Simulation summary

formula & case & theory & Bader charge of the reacting Cu atom at the transition state [e] & Bader charge of the reacting C atom at the transition state [e] & Bader charge of the reacting H atom at the transition state [e] \\
\hline
bare copper(111) & reaction Hf(NMe2)4 → C8H23HfN4* + H* (by C-H scission; Hf(NMe2)4 = tetrakis(dimethylamido)hafnium) at a full inhibitor layer of butanethiol (bound by BuSH → C4H9S* + ½ H2; 6.1 per nm²), less one molecule per cell,, slab cell with a surface area of 1.48 nm² & r2SCAN+rVV10 & 0.21 & 0.52 & -0.26 \\